Calculated properties

Calculations on YMg2MnH8 (No. 164) with r²SCAN shifted to the HSE06 gap yield an ordinary index n_o at 589 nm (E ⊥ c) of 2.43 and a refractive index n_c at 589 nm of 2.64.
With r²SCAN+U+rVV10 shifted to the HSE06 gap, we obtain for CaMnCl6 (No. 5) an index of refraction at 41° to the a-axis for a wavelength of 589 nm of 2.23, a refractive index along the b axis at 589 nm of 2.26 and a principal index of refraction at λ = 589 nm with vibration direction 20° from c of 2.27.
Calculations on Na2CoV2O4F6·2H2O (P21/c) with r²SCAN+U shifted to the HSE06 gap yield a principal index of refraction at λ = 589 nm with vibration direction 3° from c of 1.64, a refractive index at 589 nm for light polarized almost perpendicular to the bc plane of 1.84 and a refractive index along the b axis at 589 nm of 2.04.
Calculations on C8H9NS (No. 14) with r²SCAN+rVV10 shifted to the HSE06 gap yield a refractive index along the b axis at 589 nm of 1.81, a principal index of refraction at λ = 589 nm with vibration direction 19° from c of 1.88 and an index of refraction at 24° to the a-axis for a wavelength of 589 nm of 1.97.
Calculations on Rb2NiWS4 (No. 70) with r²SCAN+rVV10 shifted to the HSE06 gap yield a n_a(589 nm) of 3.31, a refractive index along the b axis at 589 nm of 3.04 and a refractive index n_c at 589 nm of 2.65.
Calculations on lanthanum copper oxyselenide (LaCuOSe) (No. 129) with r²SCAN shifted to the HSE06 gap yield an ordinary index n_o at 589 nm (E ⊥ c) of 2.77 and a refractive index n_c at 589 nm of 2.63.
With r²SCAN shifted to the HSE06 gap, we obtain for RbPdAlF6 (No. 62) a n_a(589 nm) of 1.54, a refractive index along the b axis at 589 nm of 1.50 and a refractive index n_c at 589 nm of 1.50.
Calculations on Na3Ni3AsO8 (No. 2) with r²SCAN+U shifted to the HSE06 gap yield a principal refractive index at 589 nm (axis nearly normal to the ab plane) of 1.99, an index of refraction at 589 nm along a principal axis tilted 18° from b of 2.62 and an index of refraction at 13° to the a-axis for a wavelength of 589 nm of 3.42.
Calculations on HfGeS3 (Pnma) with r²SCAN+rVV10 shifted to the HSE06 gap yield a n_a(589 nm) of 3.14, a refractive index along the b axis at 589 nm of 3.24 and a refractive index n_c at 589 nm of 2.95.
Calculations on RbMnAs2O7 (No. 2) with r²SCAN+U shifted to the HSE06 gap yield a principal index of refraction at λ = 589 nm with vibration direction 20° from c of 1.74, an index of refraction at 41° to the a-axis for a wavelength of 589 nm of 1.82 and an index of refraction at 589 nm along a principal axis tilted 29° from b of 1.86.
With r²SCAN+rVV10 shifted to the HSE06 gap, we obtain for C20H20CuN10O8 (No. 2) an index of refraction at 589 nm along a principal axis tilted 30° from b of 1.50, a principal index of refraction at λ = 589 nm with vibration direction 40° from c of 1.82 and an index of refraction at 25° to the a-axis for a wavelength of 589 nm of 1.91.
Calculations on C30H32Cl2Cu2N6O2S2 (No. 12) with r²SCAN+rVV10 shifted to the HSE06 gap yield a refractive index at 589 nm for light polarized almost perpendicular to the bc plane of 1.71, a refractive index along the b axis at 589 nm of 2.09 and a principal index of refraction at λ = 589 nm with vibration direction 3° from c of 2.31.
Calculations on YTiO3F (No. 12) with r²SCAN shifted to the HSE06 gap yield a principal index of refraction at λ = 589 nm with vibration direction 44° from c of 1.91, a refractive index along the b axis at 589 nm of 1.96 and an index of refraction at 28° to the a-axis for a wavelength of 589 nm of 1.96.
With r²SCAN shifted to the HSE06 gap, we obtain for CaMg2ZnF8 (No. 65) a n_a(589 nm) of 1.41, a refractive index along the b axis at 589 nm of 1.41 and a refractive index n_c at 589 nm of 1.43.
With r²SCAN+rVV10 shifted to the HSE06 gap, we obtain for BOS (No. 1) a principal index of refraction at λ = 589 nm with vibration direction 39° from c of 1.72, a principal index of refraction at λ = 589 nm with vibration direction 51° from c of 2.01 and a n_a(589 nm) of 2.57.
With r²SCAN shifted to the HSE06 gap, we obtain for rubidium hexafluoroiridate(V) (RbIrF6) (No. 166) an ordinary index n_o at 589 nm (E ⊥ c) of 1.66 and a refractive index n_c at 589 nm of 1.64.
Calculations on HfZrO4 (P21) with r²SCAN shifted to the HSE06 gap yield a principal index of refraction at λ = 589 nm with vibration direction 3° from c of 2.13, a refractive index along the b axis at 589 nm of 2.14 and a refractive index at 589 nm for light polarized almost perpendicular to the bc plane of 2.19.
Calculations on hexagonal potassium germanium fluoride (No. 186) with r²SCAN shifted to the HSE06 gap yield an ordinary index n_o at 589 nm (E ⊥ c) of 1.42 and a refractive index n_c at 589 nm of 1.41. In experiments on K2GeF6 (P-3m1), the refractive index is 1.381 (single crystal, at 589 nm, along c). In experiments on K2GeF6 (hexagonal), the refractive index is 1.383 (at 589 nm, in the basal plane).
Calculations on tribarium tungstate (Ba3WO6) (No. 14) with r²SCAN shifted to the HSE06 gap yield a principal index of refraction at λ = 589 nm with vibration direction 46° from c of 2.07, a refractive index along the b axis at 589 nm of 2.09 and an index of refraction at 11° to the a-axis for a wavelength of 589 nm of 2.09.
With r²SCAN+rVV10 shifted to the HSE06 gap, we obtain for RbBaTaO4 (P21/m) a refractive index along the b axis at 589 nm of 1.63, a principal index of refraction at λ = 589 nm with vibration direction 5° from c of 1.64 and a refractive index at 589 nm for light polarized almost perpendicular to the bc plane of 1.68.
With r²SCAN+U shifted to the HSE06 gap, we obtain for CmV(PO4)2 (No. 5) a refractive index along the b axis at 589 nm of 1.77, a principal index of refraction at λ = 589 nm with vibration direction 33° from c of 1.80 and an index of refraction at 36° to the a-axis for a wavelength of 589 nm of 1.86.
With r²SCAN+rVV10 shifted to the HSE06 gap, we obtain for C9H8N4 (No. 86) an ordinary index n_o at 589 nm (E ⊥ c) of 1.64 and a refractive index n_c at 589 nm of 1.66.
With r²SCAN+rVV10 shifted to the HSE06 gap, we obtain for KPbBiCl6 (No. 163) an ordinary index n_o at 589 nm (E ⊥ c) of 1.97 and a refractive index n_c at 589 nm of 1.92.
Calculations on CsSnS3 (No. 2) with r²SCAN+rVV10 shifted to the HSE06 gap yield an index of refraction at 589 nm along a principal axis tilted 4° from b of 2.14, an index of refraction at 21° to the a-axis for a wavelength of 589 nm of 2.37 and a principal index of refraction at λ = 589 nm with vibration direction 43° from c of 2.46.
With r²SCAN shifted to the HSE06 gap, we obtain for Na6TlF12 (R-3) an ordinary index n_o at 589 nm (E ⊥ c) of 1.52 and a refractive index n_c at 589 nm of 1.46.
With r²SCAN+rVV10 shifted to the HSE06 gap, we obtain for pentahydroborite (CaB2O(OH)6·2H2O) a principal index of refraction at λ = 589 nm with vibration direction 40° from c of 1.54, an index of refraction at 589 nm along a principal axis tilted 13° from b of 1.55 and an index of refraction at 16° to the a-axis for a wavelength of 589 nm of 1.56.
With r²SCAN+rVV10 shifted to the HSE06 gap, we obtain for Rb3PbSn2Cl9 (No. 164) an ordinary index n_o at 589 nm (E ⊥ c) of 2.32 and a refractive index n_c at 589 nm of 2.37.
Calculations on CoFeF6 (No. 2) with r²SCAN+U shifted to the HSE06 gap yield an index of refraction at 589 nm along a principal axis tilted 58° from b of 1.65, a principal index of refraction at λ = 589 nm with vibration direction 19° from c of 1.68 and an index of refraction at 589 nm along a principal axis tilted 39° from b of 1.69.
With r²SCAN shifted to the HSE06 gap, we obtain for La2GdAuO6 (P-1) an index of refraction at 36° to the a-axis for a wavelength of 589 nm of 2.03, a principal index of refraction at λ = 589 nm with vibration direction 37° from c of 2.22 and an index of refraction at 589 nm along a principal axis tilted 34° from b of 2.28.
With r²SCAN shifted to the HSE06 gap, we obtain for Sr3ScAl2O8 (No. 15) an index of refraction at 57° to the a-axis for a wavelength of 589 nm of 1.86, a principal index of refraction at λ = 589 nm with vibration direction 22° from c of 1.96 and a refractive index along the b axis at 589 nm of 2.10.
Calculations on La4FeGa3O12 (P-1) with r²SCAN+U shifted to the HSE06 gap yield a principal index of refraction at λ = 589 nm with vibration direction 48° from c of 2.13, an index of refraction at 589 nm along a principal axis tilted 44° from b of 2.14 and an index of refraction at 58° to the a-axis for a wavelength of 589 nm of 2.18.
With r²SCAN+U shifted to the HSE06 gap, we obtain for Mn3CrSn2(PO4)6 (No. 1) a principal index of refraction at λ = 589 nm with vibration direction 55° from c of 0.87, an index of refraction at 9° to the a-axis for a wavelength of 589 nm of 1.01 and a principal index of refraction at λ = 589 nm with vibration direction 42° from c of 1.78.